Simulation summary

At the transition-state theory on rev-vdW-DF2//r2SCAN+rVV10 (no better than guessing on published processes) level, the initial uptake of tetrakis(dimethylamido)hafnium after the inhibitor butanal (100 Pa; a full layer wherever it stays) on clean (001) surface of C54-phase TiSi2 compared with an amorphous HfO2 surface bearing 6.7 OH/nm² (precursor at 10 Pa) (remark: this method missed its lab check on sticking probabilities; first steps on ideal surfaces, not a film's selectivity; one patch of a glass that a learned potential made; the slab has a lower form; this approach missed its lab check on selectivity; uptake on HfO2 is rough; uptake on TiSi2(001) is rough) shows a log10 of the uptake rate ratio, TiSi2(001) versus HfO2, 150 °C of -13.6 and a log10 of the uptake rate ratio, TiSi2(001) versus HfO2, 250 °C of -13.1.